Calculated properties

Li3VO4·8H2O (P1) | r²SCAN+rVV10 shifted to the HSE06 gap | energy at which direct absorption first reaches 1 per micrometre: 5.78 eV | computed energy difference ΔE (absorption onset minus band gap): 0.01 eV | energy at which direct absorption first reaches 10 per micrometre: 5.79 eV | α_direct at λ = 589 nm: 0.00 per μm | ideal PCE at 0.5 μm absorber thickness (direct transitions only): 0.0 %